Simulation summary

Calculations on a bilayer of MoSiGeN4 (N-Si-N-Mo-N-Ge-N from the bottom) on MoSi2N4 with its upper layer shifted 5/12 of the cell's long diagonal from AbBcBbA AbBcBbA stacking (sites lettered from the bottom, anions in capitals, strained to a common lattice, AbBcBbA BcCaCcB is at 1/3) with r2SCAN+rVV10 (remark: not checked against measurements) yield an energy relative to AbBcBbA BcCaCcB stacking of 7.36 meV per unit cell, a van der Waals gap (distance between facing atomic planes) of 3.038 angstrom and a potential step (top vacuum minus bottom vacuum) of -486.6 mV.
Calculations on a bilayer of MoSiGeN4 (N-Si-N-Mo-N-Ge-N from the bottom) on MoSiGeN4 (N-Ge-N-Mo-N-Si-N from the bottom) with its upper layer shifted 1/6 of the cell's long diagonal from AbBcBbA AbBcBbA stacking (sites lettered from the bottom, anions in capitals, AbBcBbA BcCaCcB is at 1/3) with r2SCAN+rVV10 (remark: not checked against measurements) yield an energy relative to AbBcBbA BcCaCcB stacking of 42.28 meV per unit cell, a van der Waals gap (distance between facing atomic planes) of 3.282 angstrom and a potential step (top vacuum minus bottom vacuum) of 28.8 mV.